Simulation summary

r2SCAN+rVV10 run on glassy Ge40Te37S23 (remark: a learned potential made the glass) finished: isochoric specific heat capacity from harmonic phonons at 100 K = 0.206 kJ/(kg K), isochoric specific heat capacity from harmonic phonons at 150 K = 0.244 kJ/(kg K), isochoric specific heat capacity from harmonic phonons at 200 K = 0.264 kJ/(kg K), isochoric specific heat capacity from harmonic phonons at 250 K = 0.275 kJ/(kg K), isochoric specific heat capacity from harmonic phonons at 300 K = 0.281 kJ/(kg K), isochoric specific heat capacity from harmonic phonons at 400 K = 0.288 kJ/(kg K)
DFT-r2SCAN run on melt-quenched amorphous Fe45B30Co25 (remark: a learned potential made the glass) finished: isochoric specific heat capacity from harmonic phonons at 100 K = 0.224 kJ/(kg K), isochoric specific heat capacity from harmonic phonons at 150 K = 0.332 kJ/(kg K), isochoric specific heat capacity from harmonic phonons at 200 K = 0.401 kJ/(kg K), isochoric specific heat capacity from harmonic phonons at 250 K = 0.447 kJ/(kg K), isochoric specific heat capacity from harmonic phonons at 300 K = 0.478 kJ/(kg K), isochoric specific heat capacity from harmonic phonons at 400 K = 0.515 kJ/(kg K)
DFT-r2SCAN run on melt-quenched amorphous Ni81P19 (remark: a learned potential made the glass) finished: isochoric specific heat capacity from harmonic phonons at 500 K = 0.450 kJ/(kg K), isochoric specific heat capacity from harmonic phonons at 600 K = 0.455 kJ/(kg K)
r2SCAN+rVV10 run on amorphous Si76B24 oxynitride with 12% N (remark: a learned potential made the glass; the cells have voids) finished: isochoric specific heat capacity from harmonic phonons at 100 K = 0.257 kJ/(kg K), isochoric specific heat capacity from harmonic phonons at 150 K = 0.409 kJ/(kg K), isochoric specific heat capacity from harmonic phonons at 200 K = 0.541 kJ/(kg K), isochoric specific heat capacity from harmonic phonons at 250 K = 0.655 kJ/(kg K), isochoric specific heat capacity from harmonic phonons at 300 K = 0.753 kJ/(kg K), isochoric specific heat capacity from harmonic phonons at 400 K = 0.906 kJ/(kg K)